DFT results

Q: What does HSE06 on r2SCAN geometries give for an O atom (bonded to 1 In, 1 Ga and 1 Zn at 1.83 to 2.09 Å) in a-InGaZnO₄ obtained at a quenching rate of 270 K ps⁻¹ (pristine structure from quench run 8) (remark: such values missed their lab check; a learned potential made the glass)?
A: The quadrupole coupling C_Q of ¹⁷O is 5.46 MHz.